| Crystal | Space group | Case | Theory | Remark | Result | experiment |
|---|---|---|---|---|---|---|
| ferroelectric LiTaO3(11-20) surface | R3c, rhombohedral | 5.2 Å thick | PBE | - | conduction band minimum below the vacuum level 2.45 eV | - |
| ordered Ta0.5Nb0.5N(11-20) surface | P-6m2, hexagonal | 7.4 Å thick | PET-OMAD-S (machine-learned potential) | - | γ_surf 2.57 J/m^2 | - |
| Ti2AgIn | P4mm | neutral In-on-Ti antisite (next to 2 Ag, 4 In and 8 Ti), 32-atom cell, from the pure elements | PET-MAD-S 1.6 (machine-learned potential) | - | defect formation energy 0.45 eV | - |
| ordered GaP0.8Sb0.2 | Imm2, orthorhombic | - | PBEsol | doubtful: it includes the strain energy of another functional's geometry | heat of formation -0.30 eV/atom | - |
| IrPt3 | Pm-3m | - | PET-OMat-S (machine-learned potential) | - | average volume per atom 15.4 Å³/atom | - |
| Mg5ZnO6(100) surface | C2/m, monoclinic | 19.0 Å thick | PBE0@PBE | - | E_vac − E_VBM 6.80 eV | - |
| ordered W0.5Mo0.5Se2 | P-3m1, trigonal | - | PBE+D3(BJ) | - | a-axis length 3.276 Å; lattice constant c 25.48 Å | - |
| BaSrZnTeO6 | F-43m, cubic | - | PBEsol | doubtful | calculated band gap E_g 1.05 eV | - |
| NbMo3S8 | Pmm2 | In substituting for Mo (site 1 of 3), 1 in 6 | r²SCAN+D3(BJ) | - | energy of substitution 5.04 eV | - |
| Al2GaP3 | P3m1, trigonal | neutral interstitial aluminum, periodic cell with 24 atoms | LDA | doubtful | net spin magnetic moment per cell 0.000 Bohr magnetons; maximum spin magnetic moment on a single atom 0.000 Bohr magnetons | - |
| MnFeNi | I4mm, tetragonal | - | MEAM (force field) | not the ground state | elastic stiffness c44 69.67 GPa | - |
| MgO | Pm-3n | (001) surface, 3.8 Å film | HSEsol | - | conduction band minimum below the vacuum level 3.93 eV | MgO (rocksalt, Fm-3m): electron affinity 0.85 eV (300 K) |
| TaNbAsP | Imm2 | (100) surface, 10.1 Å film | optB88-vdW | - | density of electronic states g(E) within roughly 0.2 eV on either side of the Fermi level 0.487 states/eV per atom | - |
| SrAl4(100) surface | I4/mmm, tetragonal | 6.7 Å thick | RPBE | doubtful: it includes the strain energy of another functional's geometry | γ_surf 0.74 J/m^2 | - |
| AuAlC2N4 | C2/m, monoclinic | - | HSE03 | - | calculated max. energy gap near E_F 2.912 eV; calculated occupied-unoccupied gap 2.912 eV | - |
| nitratine (NaNO3) | R-3c, rhombohedral | chlorine at the oxygen position, 16.7% Cl substitution | WC | doubtful | net spin magnetic moment per cell 0.142 Bohr magnetons; maximum spin magnetic moment on a single atom 0.023 Bohr magnetons | - |